DFT results

With LAK on r²SCAN geometries, we obtain for a Ga atom (bonded to 4 O; 3.71 Å from the defect) at an O vacancy (charge 0; the missing O was bonded to 3 In and 1 Ga; nearest metals Ga at 1.6 Å, In at 2.0 Å, In at 2.3 Å, In at 2.7 Å and Ga at 3.4 Å) in amorphous oxide of In and Ga in the atomic ratio 3:1 (remark: such values missed their lab check; a learned potential made the glass; it may ionize in a larger cell) a quadrupole coupling C_Q of ⁷¹Ga of -17.2 MHz.

Calculations on chlorine interstitial (Cl_i) in a-In-Ga-Zn-O with In:Ga:Zn = 2:3:1 (mean over sites, Fermi level at the conduction band minimum, against ½Cl2) with HSE06 (remark: a learned potential made the glass; not checked against measurements) yield a formation energy (charge -1) of -0.69 eV.

Calculations on TaCl* dissociation to Ta* + Cl* on Si-precovered (15.7 nm⁻²) Si-terminated TaSi$_2$(10$\bar{1}$2) (1.53 nm² cell) with rev-vdW-DF2 (remark: this method puts whole depositions too far uphill; an adsorbed state may be short-lived; the surface itself rearranges; the layer rearranges into a lower form than its reference; the layer has a lower arrangement that the search missed; the layer is metastable) yield a reaction energy (each species adsorbed separately) of 0.82 eV.

With r2SCAN, we obtain for a Hf substitutional on Al next to a Be substitutional on Al in wurtzite aluminium nitride (in its lowest form at each charge) (remark: its two charges lie on unlike sites or axes; one charge would lose its carrier to a band; not checked against measurements) a transition level above valence band (+1/0) of -0.01 eV, a pressure coefficient of the transition level's height above the valence band (+1/0) of -19 meV/GPa and a pressure coefficient of the transition level's depth below the conduction band (+1/0) of 61 meV/GPa.

With PBEsol on r²SCAN geometries, we obtain for Ge on Ni's site in amorphous Ni55W45 (mean over sites) (remark: the same calculation in r2SCAN missed its lab check; a learned potential made the glass; only 2 sites gave a value; sites were chosen for an easy hop of the host's atom) an activation energy of the vacancy hop relative to Ni's own (barrier difference less binding) of -0.27 eV.

Calculations on an ordered monolayer of the phosphonic acid C4H11O3P (R-PO(OH)2 → RPO3H* + H*, R = butyl, H* on a surface anion) on bare MgO(100) (3.79 molecules per nm², 1 per cell) with r²SCAN+rVV10 on rev-vdW-DF2 geometries (remark: this kind of calculation missed its lab check; such changes were mostly too negative) yield a change in work function on coating (the step in the vacuum level, with no band bending) of 1.12 eV.

With r²SCAN-D4/SMD//B3LYP-D4, we obtain for the aqueous cleavage of the Si-Ge bond of Si(OH)-Ge at a corner of a ten-atom cage cut from silicon and capped with H, as on a (111) face, with Si elsewhere (a cluster model of SiGe) by water (3 further explicit waters, in pure water, direct path with no adduct) (remark: this method missed its lab check; in ωB97M-V/SMD it lies below a neighboring minimum, so is no barrier from that side) a Gibbs energy of the first transition state relative to the separated reactants (Si-O forms, Si-Ge breaks and H transfer, 25 °C) of 56.7 kJ/mol.

With transition-state theory on PBEsol, we obtain for an isolated In adatom at the A-type step (square microfacet) of Rh(111) (remark: the same calculation in r2SCAN+rVV10 missed its lab check on barriers; the prefactor is assumed, and may be tenfold off) a rate per path of descending the step by exchange (25 °C) of 0.0025 s⁻¹, a rate per path of descending the step by exchange (100 °C) of 2.2 s⁻¹, a rate per path of descending the step by exchange (250 °C) of 5200 s⁻¹ and a rate per path of descending the step by exchange (400 °C) of 380000 s⁻¹.

Calculations on Ti on Si's site with added H near the interface of HfO2/SiO2 on Si0.75Ge0.25(001) strained to Si (3.2 Å into the Si0.75Ge0.25 from interface 1, the upper (001) face of Si0.75Ge0.25 against SiO2) with HSE06 (remark: one site in one model; the passivant doesn't stay bonded at the defect; includes a wider rearrangement of the stack; not checked against measurements) yield a transition level above valence band of Si0.75Ge0.25 (+1/0) of 0.28 eV, a transition level above valence band of Si0.75Ge0.25 (+1/-1) of 0.34 eV and a transition level above valence band of Si0.75Ge0.25 (0/-1) of 0.40 eV.

Calculations on the reaction AlH3(N(CH3)3)* → AlH3* + N(CH3)3* on Al/Ni-terminated NiAl(110) precovered with 1.2 iPr-dad per nm² (1.64 nm² cell, iPr-dad: 1,4-diisopropyl-1,4-diazabutadiene) with harmonic transition-state theory on RPBE//rev-vdW-DF2 (remark: the barrier may be too high, as the path starts above the reactants' lowest state; may be too fast, as any rise to the separated fragments isn't counted) yield a log10 of the forward rate constant in s⁻¹ (200 °C) of 6.7, a log10 of the forward rate constant in s⁻¹ (300 °C) of 8.0, a log10 of the forward rate constant in s⁻¹ (400 °C) of 9.0 and a log10 of the reaction probability per collision from the gas (300 °C, if the layer doesn't block it) of -9.3.

Calculations on an excess fluorine atom in a-Ta$_4$N (in one cell, at the highest saddle of the easiest endless path, with nearby atoms Ta 1.99, Ta 2.02, Ta 2.07 Å away) with r2SCAN (remark: a learned potential made the glass) yield a Bader charge of F of -0.84 e, a rough partial volume of F of 12.0 Å³ and a largest displacement of a host atom (one of Ta) of 0.38 Å.

With HSE06, we obtain for Te on a lattice site next to Sn on a lattice site in diamond cubic elemental silicon (in its lowest form at each charge) a lowest principal value of the elastic dipole (positive if it expands the crystal) (charge +2, Fermi level at the valence band top) of 14.1 eV, a middle principal value of the elastic dipole (positive if it expands the crystal) (charge +2, Fermi level at the valence band top) of 15.6 eV and a highest principal value of the elastic dipole (positive if it expands the crystal) (charge +2, Fermi level at the valence band top) of 15.6 eV.